Calculated properties

Calculations on the Lomer edge dislocation in BP (F-43m) (Burgers vector 1/2⟨110⟩, line along ⟨110⟩, glide plane (001), core structure: 5/7 ring, dipole array with cores 15 Å apart) with DFT (r2SCAN) (remark: not checked against measurements; the crystal between the cell's cores is strongly sheared) yield a d_min(B-P) at the P core of 1.87 Å, a d_max(B–P) at the P core of 2.22 Å and a d(P-P) at the P core of 2.25 Å.